First-principles data

formula & space group & case & theory & result \\
\hline
hafnium vanadium platinum sulfide (HfVPtS₆) & Cm, #8 & - & DFT (LDA) & net magnetization 0.11 μB per atom \\
calcium gold selenide (CaAu₂Se₄) & I4₁/a, #88 & at p = 1 GPa & DFT-HSE06 & calculated VBM–CBM gap 0.78 eV \\
CdPb₄SeTe₄ & Imm2, #44 & - & r²SCANh & atomic volume 33.6 Å³ per atom \\
palladium telluride (PdTe) & Fm-3m, #225 & - & DFT-r2SCAN & compression modulus 103 GPa \\